First-principles data

DFT-LDA predicts that orthorhombic MgHgSeTe [Pmm2] has a formation energy per atom of -0.6 eV atom⁻¹. rigid-ion Morse (force field) predicts that monoclinic MgZn2O3 [Cm] (-2% (001) biaxial strain) has a cell volume per atom of 12 A^3/atom. DFT (PBE) gives orthorhombic BaSrCoNiO5 [Pmmm] (-3% (100) biaxial strain) a near-Fermi-level density of states (DOS, window half-width ≈ 0.2 eV) of 0.736 states/eV per atom, a spin polarisation in the vicinity of the Fermi level of -77.41 %, a maximum site-projected spin moment of 2.284 Bohr magnetons, an E_strain of 14.72 meV per atom and an average in-plane stress (σxx + σyy)/2 (tensile > 0) of -6.143 GPa. DFT-LDA predicts that trigonal TaSiC2 [P3m1] has a formation energy per atom of 0.1 eV atom⁻¹. DFT (PBE) predicts that hexagonal Ti4TeS3 [P-6m2] has a cell volume per atom of 16 A^3/atom. MACE-MPA-0 (machine-learned potential) predicts that TaCuAl2 [I-4m2] has a Voigt–Reuss–Hill shear modulus of 45.91 GPa, an E_Hill of 125.2 GPa, a C11 of 187.2 GPa, a C12 of 179.3 GPa, a C13 of 102.3 GPa and a C33 of 235.2 GPa. PET-OMat-S (machine-learned potential) gives InGaNSb [P3m1] (-0.5% biaxial strain in the (0001) plane) an E_strain of 0.431 meV per atom and an average in-plane stress (σxx + σyy)/2 (tensile > 0) of -0.640 GPa. DFT (PBEsol) predicts that MnFe2Co2Ni7 [Amm2] has an a-axis length of 3.539 Å, a b-axis length of 4.903 Å, a lattice parameter c of 14.72 Å, a D_calc of 9.041 g/cm3, a ⟨dNN⟩ of 2.436 Å and a shortest Fe–neighbor distance in the first coordination shell of 2.422 Å. DFT-LDA gives monoclinic TiTaSi4 [Pm] a D_calc of 6.718 g/cm3 and a ⟨dNN⟩ of 2.488 Å. DFT (PBEsol) gives orthorhombic Hf2GeO6 [Immm] (remark: doubtful: it includes the strain energy of another functional's geometry) a formation energy per atom of -2.6 eV atom⁻¹. DFT (PBEsol) predicts that rhombohedral InGa3P4 [R3m] (-1.5% (0001) biaxial strain) has a cell volume per atom of 21 A^3/atom. DFT (PBEsol) gives theta-TaN [P-6m2] (ε_[0001] = +2.4%, uniaxial) a near-Fermi-level density of states (DOS, window half-width ≈ 0.2 eV) of 0.031 states/eV per atom, an E_strain of 14.86 meV per atom and a uniaxial tensile stress (negative in compression) of 18.39 GPa. PBE+D3(BJ) gives monoclinic CdHgBr4 [C2/m] a bulk elastic modulus of 19 GPa. PBE+D3(BJ) gives trigonal Se (ε_biax = -3.6% in the (0001) plane, all other strains zero) an average in-plane stress (σxx + σyy)/2 (tensile > 0) of -2.264 GPa. DFT (PBEsol) predicts that rhombohedral CrFeO3 [R32] has a magnetic moment of 0.0 μB/atom. revPBE gives a sheet of SnSe an electron affinity (EA) of 3.3 eV. DFT (PBEsol) predicts that monoclinic SnGe2O6 [C2] (P1-ordered, unlike-pair fraction 33%) (remark: doubtful: it includes the strain energy of another functional's geometry) has a formation energy per atom of -1.5 eV atom⁻¹. MACE-MPA-0 (machine-learned potential) predicts that NbZn3 [Pm-3m] (on the lattice of MnZn3) has a Voigt–Reuss–Hill shear modulus of 103.8 GPa, an E_Hill of 269.9 GPa, a C11 of 307.4 GPa, a C12 of 183.1 GPa, a C44 of 146.3 GPa and a Poisson's ratio νH in the Hill approximation of 0.300. DFT (r2SCAN) predicts that TiWN2 [P-6m2] (+2% biaxial strain in the (0001) plane, other dimensions held) has a calculated energy band gap of 0.0 eV. SevenNet-l3i5 (machine-learned potential) gives trigonal InGaN2 [P3m1] a formation energy per atom of -0.2 eV atom⁻¹. GFN1-xTB (tight binding) gives orthorhombic ZrTi3O8 [Immm] (+1% (001) biaxial strain) (remark: doubtful) an electron effective mass m* of 1.55 m₀. DFT (PBE) predicts that cubic KHgCl3 [Pm-3m] (constrained to the KCdCl3 lattice) has a near-Fermi-level density of states (DOS, window half-width ≈ 0.2 eV) of 0.090 states/eV per atom. WC predicts that cubic LiRhIn2 [Fm-3m] has a formation energy per atom of -0.5 eV atom⁻¹. LDA (VWN) predicts that trigonal IrTe2 [P-3m1] has a near-Fermi-level density of states (DOS, window half-width ≈ 0.2 eV) of 0.590 states/eV per atom and a ⟨vF⟩ of 5.699 10⁵ m/s. PBE+D3(BJ) gives rhombohedral CdCl2 [R-3m] (ε_biax = +4.5% in the (0001) plane, all other strains zero) an E_strain of 19.49 meV per atom and an average in-plane stress (σxx + σyy)/2 (tensile > 0) of 2.866 GPa. MACE-MPA-0 (machine-learned potential) gives tetragonal La2RuAl8 [P4/mmm] a formation energy per atom of -0.4 eV atom⁻¹. DFT (PBE) predicts that antifluorite Rb2S [Fm-3m] has a calculated energy band gap of 2.0 eV. WC predicts that monoclinic Ag2CoSn [Pm] (FM ordering) has a near-Fermi-level density of states (DOS, window half-width ≈ 0.4 eV) of 0.779 states/eV per atom, a spin polarisation in the vicinity of the Fermi level of -55.91 % and a maximum site-projected spin moment of 1.408 Bohr magnetons. HSE06+D3(BJ) predicts that monoclinic LaYTa2S8 [Cm] has a calculated energy band gap of 1.0 eV. GFN1-xTB (tight binding) predicts that hexagonal W3MoS8 [P-6m2] (ε_[0001] = -1.2%, uniaxial) has an E_strain of 0.666 meV per atom and a uniaxial tensile stress (negative in compression) of -1.078 GPa. DFT (PBEsol) predicts that orthorhombic SbTaO4 [Cmmm] has a Voigt–Reuss–Hill shear modulus of 61.56 GPa, an E_Hill of 163.7 GPa, a Poisson's ratio νH in the Hill approximation of 0.330, a polycrystalline P-wave velocity of 5.669 km s⁻¹ and a transverse elastic wave velocity in the polycrystal of 2.856 km s⁻¹. DFT (PBE) gives tetragonal Hg4SeTe3 [P-4m2] a cell volume per atom of 36 A^3/atom.